Calculated properties

Task: estimate the PBEsol (partly with r²SCAN force constants) + T-matrix and Boltzmann transport result for Si replacing P (SiP) in zinc-blende indium phosphide (charge -1, no free-carrier scattering, 1e20 defects/cm³) (remark: the same calculation in r2SCAN missed its lab check on dopants that give free carriers; the defect's scattering is probably a little low; the change in the bonds probably reaches beyond the atoms calculated).
Answer: mean phonon-defect scattering rate τ⁻¹ at a frequency of 0.5 THz 0.0077 ns⁻¹, mean phonon-defect scattering rate τ⁻¹ at a frequency of 1 THz 0.22 ns⁻¹, mean phonon-defect scattering rate τ⁻¹ at a frequency of 1.5 THz 7.7 ns⁻¹, mean phonon-defect scattering rate τ⁻¹ at a frequency of 2 THz 23 ns⁻¹ and mean phonon-defect scattering rate τ⁻¹ at a frequency of 3 THz 1.1 ns⁻¹

Task: estimate the HSE06 (partly with r²SCAN force constants) + T-matrix and Boltzmann transport result for Ni at an interstitial site (Niᵢ) in diamond cubic silicon (Fd-3m, No. 227) (neutral, 1e20 defects/cm³) (remark: the same calculation in r2SCAN missed its lab check; rough, as an atom is too loosely held to be harmonic).
Answer: mean phonon-defect scattering rate τ⁻¹ at a frequency of 1 THz 19 ns⁻¹, mean phonon-defect scattering rate τ⁻¹ at a frequency of 1.5 THz 0.89 ns⁻¹, mean phonon-defect scattering rate τ⁻¹ at a frequency of 2 THz 2.8 ns⁻¹, mean phonon-defect scattering rate τ⁻¹ at a frequency of 3 THz 49 ns⁻¹, mean phonon-defect scattering rate τ⁻¹ at a frequency of 4 THz 90 ns⁻¹ and mean phonon-defect scattering rate τ⁻¹ at a frequency of 6 THz 130 ns⁻¹

Q: What does r²SCAN + T-matrix and Boltzmann transport give for As replacing Al (AsAl) in α-alumina (neutral, 1e20 defects/cm³) (remark: this method missed its lab check)?
A: The mean phonon-defect scattering rate τ⁻¹ at a frequency of 2 THz is 0.80 ns⁻¹, the mean phonon-defect scattering rate τ⁻¹ at a frequency of 3 THz is 6.1 ns⁻¹, the mean phonon-defect scattering rate τ⁻¹ at a frequency of 4 THz is 52 ns⁻¹, the mean phonon-defect scattering rate τ⁻¹ at a frequency of 6 THz is 160 ns⁻¹, the mean phonon-defect scattering rate τ⁻¹ at a frequency of 8 THz is 150 ns⁻¹ and the mean phonon-defect scattering rate τ⁻¹ at a frequency of 12 THz is 140 ns⁻¹.

Task: estimate the PBEsol (partly with r²SCAN force constants) + T-matrix and Boltzmann transport result for S on C's site in C (Fd-3m) (charge +2, no free-carrier scattering, 1e20 defects/cm³) (remark: the same calculation in r2SCAN missed its lab check on dopants that give free carriers; from a small supercell, whose images affect the defect strongly).
Answer: mean phonon-defect scattering rate τ⁻¹ at a frequency of 4 THz 0.16 ns⁻¹, mean phonon-defect scattering rate τ⁻¹ at a frequency of 6 THz 0.94 ns⁻¹, mean phonon-defect scattering rate τ⁻¹ at a frequency of 8 THz 3.9 ns⁻¹, mean phonon-defect scattering rate τ⁻¹ at a frequency of 12 THz 78 ns⁻¹, mean phonon-defect scattering rate τ⁻¹ at a frequency of 16 THz 130 ns⁻¹ and mean phonon-defect scattering rate τ⁻¹ at a frequency of 24 THz 67 ns⁻¹